First-principles data

With LDA, we obtain for Pd substituting for Fe (15-fold site) in Fe5Si3 [P63/mcm] (1 in 20) (remark: doubtful: it includes the strain energy of another functional's geometry) a substitution energy of -0.1 eV.